First-principles data

interstitial O at the asymmetric 52.2° grain boundary (3 -4 0)/(2 -11 10) (Σ75) in CsCl-type RuAl, site ranked 41 of 127 from the most stable by a learned potential, 0.75 solute atoms per nm²; PBEsol + Landauer transport (remark: the same calculation in r2SCAN missed its lab check on pure metals' clean boundaries); solute-induced increase in specific grain boundary resistance: 0.131 fΩ m²; area-normalized resistance: 1.41 fΩ m²; 1 − T̄ for electrons incident from the (3 -4 0) grain (T̄ = mean transmission probability): 65.7 %; 1 − T̄ for electrons incident from the (2 -11 10) grain (T̄ = mean transmission probability): 65.8 %; conductance per area from the Landauer formula: 0.4667 ×10¹⁵ S/m²
MgRuSn4 (I4/mcm), r2SCAN structure; PBEsol; product of bulk resistivity and electron mean free path for current along a, with constant mean free path: 66.8 ×10⁻¹⁶ Ω m²; product of bulk resistivity and electron mean free path for current along c, with constant mean free path: 23.3 ×10⁻¹⁶ Ω m²; ρ_0λ from the directionally averaged conductivity in the constant-mean-free-path approximation: 41.2 ×10⁻¹⁶ Ω m²
reaction H2O* + O* → 2 OH* on Sc/Si-terminated ScSi(010) (axes c < a < b); RPBE//rev-vdW-DF2 (remark: not checked against measurements; the program warned about an electronic state); reaction energy with each species adsorbed separately: -1.15 eV
amorphous TiO2 with 4.1×10¹⁴ OH/cm², reaction Hacac → acac* + H* (by O-H scission; Hacac = acetylacetone (enol)), 1.46 nm² cell; ωB97M-V//r²SCAN+rVV10 (remark: not checked against measurements; one patch of a glass that a learned potential made); energy change of reaction from isolated reactants to adsorbed products: -1.33 eV
monoclinic HfO2 (P21/c, #14), hydrogen-hydrogen pair (H_i–H_i), net spin 1 μB at charge -1 and 0 μB at charge -2, in a metastable form at charge -1; DD-r²SCAN (remark: one charge is never the lowest (negative U); it has rearranged away from the named sites; the pair isn't bound at some charges; the host also self-traps holes; such values missed their lab check); vertical photoluminescence energy for hole capture at charge -2: 1.61 eV; E_opt (vertical), hole photoionization to the valence band from charge -1: 5.39 eV
amorphous In-Ga-Zn oxide (In:Ga:Zn = 2:2:1), O atom (bonded to 1 In, 2 Ga and 1 Zn; to 2 In and 2 Ga without the defect; 3.42 Å from the defect) at interstitial H (charge +1; as a hydroxyl; nearest metals Zn at 2.4 Å, Zn at 2.6 Å, In at 2.7 Å, In at 2.7 Å and In at 2.8 Å); LAK on r²SCAN geometries (remark: such values missed their lab check; a learned potential made the glass); ¹⁷O quadrupolar coupling constant C_Q: 4.20 MHz
VSi2 (P6222, #180), freestanding 0.63-nm-thick (0001)-oriented thin film, 3 atomic layers; PBEsol on rescaled r²SCAN geometries (remark: not checked against measurements); E − E_bulk per atom at 0 K: 0.589 eV/atom; excess energy normalized by the nominal surface area at 0 K: 2.39 J/m2
amorphous In-Ga oxide (In:Ga = 1:5), In atom (bonded to 6 O; 3.74 Å from the defect) at interstitial H (charge +1; as a hydroxyl; nearest metals Ga at 2.3 Å, Ga at 2.4 Å, Ga at 2.5 Å, Ga at 2.8 Å and Ga at 3.4 Å); LAK on r²SCAN geometries (remark: such values missed their lab check, which had only other elements; a learned potential made the glass; includes a lasting rearrangement of the glass; the sign means little, as η is near 1); C_Q(¹¹⁵In): 107 MHz
polar Pca2₁ phase of Hf0.5Zr0.5O2 with 6.25 cat.% Sn, (111) film at 0% biaxial strain, one quasi-random Hf15Zr15Sn2O64 cell; LDA (remark: not checked against measurements); unit-cell parameter a: 5.202 angstrom; cell length b: 4.994 angstrom; cell parameter c: 5.014 angstrom
oxygen vacancy in amorphous In–Ga–Zn–O (In:Ga:Zn = 1:2:1), 171-atom sample no. 1; HSE06 (relaxed in HSE06) (remark: a learned potential made the glass; not checked against measurements); E_m (long-range, from the deepest site), q = +2: 1.57 eV
interstitial F at the asymmetric 52.2° grain boundary (3 -4 0)/(2 -11 10) (Σ75) in bcc Mo, site ranked 1 of 129 from the most stable by a learned potential, 0.67 solute atoms per nm²; PBEsol + Landauer transport (remark: the same calculation in r2SCAN missed its lab check on pure metals' clean boundaries); solute-induced increase in specific grain boundary resistance: 0.020 fΩ m²; area-normalized resistance: 0.927 fΩ m²; 1 − T̄ for electrons incident from the (3 -4 0) grain (T̄ = mean transmission probability): 53.3 %; 1 − T̄ for electrons incident from the (2 -11 10) grain (T̄ = mean transmission probability): 52.6 %; conductance per area from the Landauer formula: 0.5717 ×10¹⁵ S/m²
wurtzite AlN (P63mc), interstitial C, charge -2, no free-carrier scattering, 1e20 defects/cm³, averaged over directions; r²SCAN + T-matrix and Boltzmann transport (remark: this method missed its lab check on dopants that give free carriers; the defect's scattering is probably a little low); phonon thermal conductivity at 300 K including only the defect's force-constant perturbation and not its mass: 148 W/(m·K)